Calculated properties

We ran r²SCAN+rVV10 on a Cl atom (in Cl3Hf; bonded to Hf) of the adsorbed product of the step HfCl4 → HfCl3* + Cl* on clean Ta(110) surface (coverage 0.81 per nm²) (remark: the product may have lower forms) and found that its Cl–Hf bond length is 2.33 Å and its height above the topmost non-hydrogen atom of the adsorbate-free surface is 4.1 Å.